## 4H-silicon carbide, O_C–V_Si, 4H polytype, charge 0, spin 1, on the hexagonal site of C and the quasi-cubic site of Si, about Cs symmetry, nucleus: C with 3 Si at 1.82 to 1.84 Å, with the most spin, mean of 2 alike
r²SCAN on HSE06 geometries results
remark: in a test radical the isotropic part was over 25% off the all-electron value
¹³C Fermi contact term a: 80.0 MHz
anisotropic ¹³C HFC A_aniso (A∥ = A_iso + 2A_aniso): 25.4 MHz

## C (space group Fd-3m), Cl on C's site, charge +2, spin 1/2, about C3v symmetry, nucleus: C with 4 C at 1.54 to 1.55 Å, 2.54 Å from the atom with the most spin, mean of 6 alike
r²SCAN on HSE06 geometries results
remark: in a test radical the isotropic part was over 25% off the all-electron value
¹³C Fermi contact term a: 6.89 MHz
anisotropic ¹³C HFC A_aniso (A∥ = A_iso + 2A_aniso): 1.10 MHz